First-principles data

Formula; Case; Functional; Remark; Result
H diffusion along the coincidence interface between Rh (111) and the Ta-terminated (0001) face of WC-type TaN; matched at 16:13 surface cells, rotated by 13.9°, TaN strained by 1.5% and 1.5%; RPBE; "the same calculation in r2SCAN missed its lab check; an idealized interface"; "activation energy for diffusion along [-101] (including any defect formation energy) 0.58 eV; activation energy for diffusion along [1-21] (including any defect formation energy) 0.58 eV; change in diffusion activation energy from bulk to boundary (direction of lowest activation energy) 0.21 eV; ΔQ + E_seg for the direction of lowest activation energy, with ΔQ = Qgb − Q_bulk -0.20 eV"
Ta diffusion along the Σ5 (210)[001] symmetric tilt grain boundary in bcc Mo; -; r2SCAN meta-GGA; "this method missed its lab check; may depend on the cell's width"; "activation energy for diffusion along [001] (including any defect formation energy) 2.69 eV; activation energy for diffusion along [1-20] (including any defect formation energy) 3.78 eV; change in diffusion activation energy from bulk to boundary (direction of lowest activation energy) -1.80 eV; ΔQ + E_seg for the direction of lowest activation energy, with ΔQ = Qgb − Q_bulk -1.92 eV"